DFT results

beta-MnB / r2SCAN / Mn 3d PDOS per atom integrated over occupied states: 5.8 / mean energy of the filled manganese 3d states measured from the Fermi level: -2.52 eV / B 2p PDOS per atom integrated over occupied states: 2.7 / mean energy of the filled boron 2p states measured from the Fermi level: -5.15 eV
monoclinic C4H2N3O4Rb (#14) / r2SCAN+rVV10 shifted to the HSE06 gap / refractive index at 589 nm at 36° to the c axis: 1.48 / refractive index along the b axis at 589 nm: 1.83 / principal refractive index at 589 nm (42° from a): 1.88
monoclinic IrH2Cl6 (#15) / r2SCAN+rVV10 / net magnetization: 0.00 μ_B/atom
monoclinic Zr4N5 (#12) / r2SCAN / CIELAB lightness L*: 50 / CIELAB a*: 7 / CIELAB b* (+ yellow, − blue): -16 / C*_ab: 17